First-principles data

Crystal; Space group; System; Theory; Remark; Result
non-crystalline In-Ga oxide of metal composition In:Ga = 3:1; -; "O atom (bonded to 3 In and 1 Ga; 3.75 Å from the defect) at interstitial H (charge -1; as a hydroxyl; nearest metals In at 2.3 Å, In at 2.4 Å, In at 2.7 Å, In at 2.9 Å and In at 2.9 Å)"; HSE06 on r²SCAN geometries; "such values missed their lab check; a learned potential made the glass; metals trap two of the electrons, and in HSE06 such forms are almost never as stable as charge +1"; quadrupole coupling C_Q of ¹⁷O 2.88 MHz
clean monoclinic HfO2(-111); -; reaction H2S → SH* + H* (dissociative adsorption), cell area 1.31 nm²; HSE06-D3(BJ)//r²SCAN+rVV10; -; "theoretical gap of the thin slab with its surface states (before the step) 5.62 eV; highest occupied level of the slab (before the step, relative to vacuum) -7.55 eV; lowest unoccupied level of the slab (before the step, relative to vacuum) -1.94 eV; theoretical gap of the thin slab with its surface states (at the transition state) 5.59 eV; theoretical gap of the thin slab with its surface states (with the products adsorbed) 4.27 eV"
a-SiO2 with 4.1 OH/nm²; -; "reaction O-H* + O-PCl2* → (O)2PCl* + HCl (later ligand exchange; following O-H* + PCl3 → O-PCl2* + HCl; the grafted P is bonded to one O of the surface), 1.45 nm² supercell"; transition-state theory on rev-vdW-DF2//r²SCAN+rVV10; "r2SCAN+rVV10 missed its lab check on barriers; one patch of a glass that a learned potential made"; "log10 of the rate constant of crossing the barrier in s⁻¹ (100 °C) -1.3; log10 of the rate constant of crossing the barrier in s⁻¹ (200 °C) 1.5; log10 of the rate constant of crossing the barrier in s⁻¹ (300 °C) 3.4; log10 of the rate constant of crossing the barrier in s⁻¹ (400 °C) 4.7"
zirconium carbide; Fm-3m, No. 225; under [111] uniaxial tensile stress; r2SCAN meta-GGA; "this method missed its lab check; in r2SCAN an instability sets in before the peak"; "ideal tensile strength (first peak of the true stress) 80.2 GPa; ratio of the ideal strength to the Young's modulus 0.202"
m-zirconia; -; molybdenum interstitial (Mo_i); r2SCAN meta-GGA; -; Bader charge of the Mo atom (defect charge -2) 0.51 e
the reaction N2H4* → NH2NH* + H* on Ru(10-15) precovered with 2.2 tmm per nm²; -; 1.35 nm² cell, tmm: trimethylenemethane; RPBE//rev-vdW-DF2; "the layer has a lower arrangement that the search missed; counts from the reactant's rearranged layer; the search may have missed a lower arrangement of the layer"; energy of the transition state less that on the clean surface, both relative to the gas 0.15 eV
In2O3 (Ia-3) with Br on 2.08% of the O sites (9.5×10²⁰ cm⁻³); -; periodic array of neutral dopants, at the undoped r2SCAN lattice, site symmetry 1; r2SCAN meta-GGA; not checked against measurements; "mean nearest-neighbor distance of Br 2.583 Å; shortest nearest-neighbor distance of Br 2.467 Å; longest nearest-neighbor distance of Br 2.712 Å; displacement of Br from the lattice site 0.39 Å; mean nearest-neighbor distance of the replaced atom in the undoped host 2.188 Å"
a shorted capacitor of polar (Pca21) ZrO2 (001) between Ti-ended TiN(111) electrodes; -; 8 cation planes thick, rock-salt TiN strained to fit the film, abrupt single-domain model, polarization counted from cubic fluorite, with 1 O removed for each outermost cation at its top interface, polarized away from the top interface; r²SCAN+rVV10; "not checked against measurements; a band edge is near the Fermi level in r2SCAN+rVV10, so carriers may spill into the film"; out-of-plane electric field in the film (negative if it opposes the polarization) -4.9 MV/cm
β-gallium oxide; C2/m, No. 12; beryllium-carbon pair (Be_Ga–C_O), charge +1, at a 4-fold site of Ga, 4-fold site of Ga and a 3-fold site of O, C1 symmetry, local vibrational mode: the 3rd highest of 3, shared by the defect's Be and C; r2SCAN meta-GGA; its lab check passed, but had no case like this; "isotope shift of the harmonic wavenumber (¹³C in place of ¹²C at the defect's C) -8.1 cm-1; isotope shift of the harmonic wavenumber (¹⁸O in place of ¹⁶O at an O 1.55 Å from the defect's Be) -6.7 cm-1"
InGaZnO4 in the amorphous phase; -; "O atom (bonded to 2 In, 1 Ga and 1 Zn; 3.32 Å from the defect) at an O vacancy with one H 2.6 Å away (charge -1; as H on metal; the missing O was bonded to 1 In, 1 Ga and 1 Zn; the metals nearest to the vacant site are In at 1.5 Å, Ga at 1.6 Å, Ga at 2.6 Å, Ga at 3.5 Å and Ga at 3.6 Å)"; LAK on r²SCAN geometries; "such values missed their lab check; a learned potential made the glass; the structure isn't a minimum in HSE06; metals trap two of the electrons, and in HSE06 such forms are almost never as stable as charge +1"; quadrupole coupling C_Q of ¹⁷O 1.10 MHz
ruthenium aluminide; Pm-3m, No. 221; N adatom on the (110) surface, unreconstructed vicinal (5 4 -1) surface, steps along [1-11], 10.9 Å terraces, one N per 10.3 Å of step, N at the step bonded to 1 terrace, 1 step-edge and 1 step-foot Ru and 1 step-foot Al; RPBE on rescaled PBEsol geometries; not checked against measurements; energy relative to its best terrace site -0.13 eV
tetragonal SrTiO3; I4/mcm; Os on Ti's site, charge +3, spin 1/2, about C1 symmetry, nucleus: O with 2 Ti at 1.89 to 2.02 Å and 4 Sr at 2.74 to 2.78 Å, 4.35 Å from the atom with the most spin; r²SCAN on HSE06 geometries; some of the distortion may be the host's own; "quadrupole coupling eQVzz/h of ¹⁷O -0.77 MHz; net spin on the atom (in its Voronoi cell) 0.008 electrons"
C; Fd-3m; In on C's site, charge +1, spin 1, about C3v symmetry, nucleus: In with 12 C at 1.88 to 2.59 Å, part of the defect, 1.93 Å from the atom with the most spin; PBEsol on HSE06 geometries; the isotropic part lacks core polarization; "isotropic ¹¹⁵In hyperfine coupling a -159 MHz; axial ¹¹⁵In hyperfine coupling b (A∥ = a + 2b) -64.0 MHz"
initially bare InP(110), after adsorbing 5.4 Br per nm²; -; 1.47 nm² cell; r²SCAN+rVV10; a rebuilt layer, which a real surface needn't reach; "mean Bader charge before the modification (surface P bonded to 1 Br of the added atoms) -0.82 e; mean Bader charge after the modification (surface P bonded to 1 Br of the added atoms) 0.15 e"
O3 adsorbed on Rh(211) with an O precoverage of 7.5 nm⁻²; -; supercell area of 1.07 nm²; rev-vdW-DF2; "a stray imaginary mode, so a lower structure may lie near; an adsorbed state may be short-lived; it may split as it lands"; "net Bader charge on the adsorbate -0.89 e; work function change on adsorption 0.42 eV; highest harmonic wavenumber of the adsorbate 710 cm-1"
corundum (alumina); -; calcium-hafnium pair (Ca_Al–Hf_Al), charge 0, atom: Ca with 6 O at 2.06 to 2.36 Å, part of the defect; r²SCAN ΔSCF; such values missed their lab check, which had only other elements; "core-level Ca 2p binding-energy shift (relative to Ca on Al's site at charge -1) 0.61 eV; initial-state part of the Ca 2p shift (relative to Ca on Al's site at charge -1) 0.67 eV; final-state (screening) part of the Ca 2p shift (relative to Ca on Al's site at charge -1) -0.06 eV"
bare (110)-oriented Mo; -; band of the antisymmetric Si-F stretch of F bonded to Mo and Si (one mode per cell) at the reacting site before the step F* + SiF3* → SiF4 (earlier: SiF4 dissociates at its bond to F), 1.1 nm² surface cell; r²SCAN+rVV10; -; "mean length of the stretching bonds 1.659 Å; Cartesian force constant between the bond's two atoms (along the bond) 18.2 eV/Å²"
non-crystalline In-Ga oxide of metal composition In:Ga = 1:5; -; "In atom (bonded to 5 O; 3.66 Å from the defect) at an O vacancy (charge +2; the missing O was bonded to 1 In and 2 Ga; nearest metals Ga at 1.9 Å, In at 2.2 Å, Ga at 2.3 Å, Ga at 3.2 Å and Ga at 3.3 Å)"; r2SCAN meta-GGA; "not checked against measurements; a learned potential made the glass; without the cell's charged background, about 0.2 eV higher per unit of positive charge; with the core hole its sign may differ"; "initial-state In 1s binding-energy shift (relative to its element's mean in the defect-free film) 0.13 eV; initial-state In 1s binding-energy shift (relative to the same atom without the defect) -0.28 eV"
ZrSi2; Cmcm; interstitial O, most stable site, O next to 1 Si and 1 Zr; r2SCAN meta-GGA; -; "Bader charge of O -1.55 e; Bader volume of O 10.5 Å³"
Si–Br bond cleavage by F⁻ in Si(SiH3)3–Br (a cluster model of halogen-etched silicon) in aqueous solution; -; with 2 extra explicit water molecules and 1 M etchant, via an associative route; ωB97M-V/C-PCM//B3LYP-D4; "this method missed its lab check; no saddle was found, so a constrained structure stands in for it; in ωB97M-V/SMD it lies below a neighboring minimum, so is no barrier from that side"; Gibbs energy of the first transition state relative to the separated reactants (Si-F forms, 25 °C) 29.2 kJ/mol
nickel disilicide; Fm-3m, No. 225; V impurity, Δμi ≤ 0 and vacancy E_f ≥ 0 as the only bounds on the rich limits, no limits from other compounds; optB86b-vdW on r²SCAN geometries; "not checked against measurements; this route is in doubt"; "equilibrium activation energy of diffusion as an interstitial, from its most stable site (Ni-rich) 5.24 eV; equilibrium activation energy of diffusion as an interstitial, from its most stable site (Si-rich) 5.24 eV"
gallium nitride; F-43m, No. 216; under [111] uniaxial tensile stress; r2SCAN meta-GGA; -; "strain energy (at 1% tensile strain) 1.3 meV/atom; strain energy (at 2.5% tensile strain) 8.2 meV/atom; strain energy (at 5% tensile strain) 32.0 meV/atom; strain energy (at 7.5% tensile strain) 69.8 meV/atom; strain energy (at 10% tensile strain) 119.0 meV/atom; strain energy (at 12.5% tensile strain) 176.0 meV/atom"
added fluorine atom in amorphous Ti42C17N41; -; single-cell value, site of lowest energy, neighbors Ti (2.01 Å), Ti (2.07 Å), Ti (2.26 Å); r2SCAN meta-GGA; "a most stable site has a host atom moved to another place, and a lower one may have been missed; a learned potential made the glass"; "vibrational frequency of F in the fixed host (lowest of three modes) 273 cm⁻¹; vibrational frequency of F in the fixed host (middle of three modes) 363 cm⁻¹; vibrational frequency of F in the fixed host (highest of three modes) 384 cm⁻¹"
gas-phase reaction Ru(C2H5)Cp(CO)2 + Si(NH2)(OSiH3)3 → Ru(NH2)Cp(CO)2 + Si(OSiH3)3(CH2CH3); -; "second reactant: a molecular model of an amino group on oxide; surface modeled: silicon oxynitride"; transition-state theory with Eckart tunneling on r²SCAN-D4//ωB97X-D3(BJ); "not checked against measurements; part of the path wasn't followed, so the barrier may be higher"; "log10 of the rate constant in cm³ molecule⁻¹ s⁻¹ (100 °C, high-pressure limit) -54.2; log10 of the rate constant in cm³ molecule⁻¹ s⁻¹ (200 °C, high-pressure limit) -46.6; log10 of the rate constant in cm³ molecule⁻¹ s⁻¹ (300 °C, high-pressure limit) -41.6; log10 of the rate constant in cm³ molecule⁻¹ s⁻¹ (400 °C, high-pressure limit) -38.1"
the reaction SiHCl3* → SiCl3* + H* on Si-terminated Mo3Si(110) precovered with 14.8 F per nm²; -; 1.35 nm² cell; optB88-vdW//rev-vdW-DF2; "the same calculation in rev-vdW-DF2 missed its lab check on clean surfaces' barriers; the layer has a lower arrangement that the search missed; the surface itself rearranges; counts from the reactant's rearranged layer; the top may be too high, as its layer is in a higher form than the reactant's; may include a further rebuilding of the surface; the barrier may be too low, as DFT didn't follow the whole path; it binds differently on the clean surface; the clean surface's value is doubtful"; energy of the transition state less that on the clean surface, both relative to the gas 1.66 eV
amorphous Al2O3 film with W(110) top and bottom electrodes and 6.2 × 10¹⁴ cm⁻² of extra oxygen; -; "H on O's site (1.5 Å into the amorphous Al2O3 from the electrode's outer plane; nearest its centre are H at 0.0 Å, W at 1.8 Å and Al at 1.8 Å) in a stack"; PBEsol on r²SCAN geometries; "atoms' shifts narrowly missed their lab check; one small model of the interface; the stack has a lower, rebuilt form; includes a wider rearrangement of the stack; atoms move off their sites"; "initial-state W 4f binding-energy shift caused by the defect (one atom 1.8 Å from the defect's centre) -0.52 eV; initial-state Al 2p binding-energy shift caused by the defect (one atom 1.8 Å from the defect's centre) 0.01 eV; initial-state O 1s binding-energy shift caused by the defect (one atom 2.3 Å from the defect's centre) -0.26 eV; initial-state O 1s binding-energy shift caused by the defect (one atom 2.4 Å from the defect's centre) -0.33 eV; initial-state Al 2p binding-energy shift caused by the defect (one atom 2.6 Å from the defect's centre) 0.05 eV; initial-state O 1s binding-energy shift caused by the defect (one atom 2.7 Å from the defect's centre) -0.04 eV"
an O vacancy near the interface of SiO2 on the polar faces of 4H-SiC (model 4); -; 5.1 Å into the amorphous SiO2 from interface 1, the Si face, (0001), of 4H-SiC against SiO2, total charge 0, reaction: Si-Si + a free H atom → Si• + H-Si, or a bridge of H; RPBE + transition-state theory with a kT/h prefactor; "one path at one site in one model; may include a change elsewhere in the stack; not checked against measurements"; "log10 of the zero-point-corrected reverse rate per second (at 125 °C) -13.1; log10 of the zero-point-corrected reverse rate per second (at 400 °C) -2.2"
c-BN:Cd (F-43m) with Cd_B on 1.56% of B sites, 1.3×10²¹ cm⁻³; -; periodic neutral impurities, r2SCAN lattice of the undoped host, spin-orbit coupling neglected; LAK on r²SCAN geometries; "not checked against measurements; the valence band edge is ill-defined"; "theoretical mean energy of the lowest minority-spin impurity band in the gap (above the valence band edge) 0.41 eV; theoretical bottom of the lowest minority-spin impurity band in the gap (above the valence band edge) 0.23 eV; theoretical top of the lowest minority-spin impurity band in the gap (above the valence band edge) 0.93 eV; filling of the lowest minority-spin impurity band in the gap 98 %; share on Cd of the lowest minority-spin impurity band in the gap 25 %; share on Cd's neighbors of the lowest minority-spin impurity band in the gap 47 %"
rutile (101) TiO2/GeO2 SL; -; bilayer period of 1 + 3 cation planes, zero-stress P21/c phase, directions indexed as in ideal rutile; PBEsol on r²SCAN+rVV10 geometries; not checked against measurements; "mean Born effective charge of O along a -2.34 e; mean Born effective charge of O along b -2.34 e; mean Born effective charge of O along c -2.55 e"
AlN (10-10) surface, otherwise clean; -; "reaction H2O(g) + Cl* → OH* + HCl(g) (exchange with a surface group; the molecule's H atom bonds to the surface group's Cl atom, and the rest of the molecule stays on the surface) at a surface Al atom, H on an adjacent N, 1.23 nm² surface cell"; transition-state theory on HSE06-D3(BJ)//r²SCAN+rVV10; "not checked against measurements; a barrierless path may exist; the products lie above the transition state; the saddle may be that of another motion"; "log10 of the rate of crossing the barrier in s⁻¹ (from the gas at 1 Torr, per free site, 1100 °C) 1.6; log10 of the rate of crossing the barrier in s⁻¹ (from the gas at 1 Torr, per free site, 1350 °C) 2.0; log10 of the rate of crossing the barrier in s⁻¹ (from the gas at 1 Torr, per free site, 1600 °C) 2.2"
CH3CH(CH)N* → CH3C(CH)N* + H* on Co/Si-terminated CoSi2(110); -; -; rev-vdW-DF2; -; "C-H distance in the transition state (breaking bond) 1.48 Å; magnitude of the transition state's imaginary frequency (rigid slab) 1101 cm-1; net Bader charge on the adsorbate in the transition state -2.23 e; zero-point correction to the forward barrier -0.19 eV"
substrate-free film of 4 cation layers cut parallel to (110) from crystalline GeO2 of the α-PbO2 structure type (Pbcn); -; indices for (a, b, c) = (4.3, 5.3, 4.8) Å, 3 H2O(ads) per 33 Å² on each side; r²SCAN+rVV10; "not checked against measurements; some molecules are loosely bound and turn easily; sensitive to the arrangement of H; the k-mesh can miss a band edge"; electron affinity (from the bulk band edge, mean of both faces) 5.09 eV